Computed values

crystal	system	method	remark	result
hydroxylated (0001) surface of α-Al₂O₃ with a bridging OH density of 15.3 nm⁻²	F atom (bonded to C; accepting an H bond from O; one of 2 alike) of intact adsorbed CF2, adsorption density 0.73 nm⁻²	PBEsol ΔSCF on r2SCAN+rVV10 geometries	not checked against measurements	E_B(F 1s) − E_B(F 1s, F bonded to C in CF₂ gas) -4.87 eV
(101)-oriented α-cristobalite SiO₂ with a single-silanol surface concentration of 4.9 × 10¹⁴ cm⁻²	F atom (bonded to Ti; accepting an H bond from O; one of 4 alike) of intact adsorbed TiF4, adsorption density 0.61 nm⁻²	PBEsol ΔSCF on r2SCAN+rVV10 geometries	not checked against measurements	E_B(F 1s) − E_B(F 1s, F bonded to Ti in TiF₄ gas) -1.91 eV
am-HfO₂ with a surface OH concentration of 6.7 per nm²	F atom (bonded to Hf of the surface; accepting an H bond from O) of reacted F2 (split into 2 × F (on Hf)), adsorption density 0.84 nm⁻²	r2SCAN ΔSCF on r2SCAN+rVV10 geometries	not checked against measurements; one small patch, and a learned potential made the glass; other products may be lower	ΔBE(F 1s) vs. F bonded to F in F₂(g) -7.49 eV; initial-state contribution to the F 1s core-level shift relative to F bonded to F in gas-phase F₂ -4.79 eV; final-state term of the F 1s CLS (ref. F bound to F in gas-phase F₂) -2.70 eV